[r2SCAN meta-GGA] hexagonal Ba3FeN3 in P63/m: volume per atom = 23 Å3/atom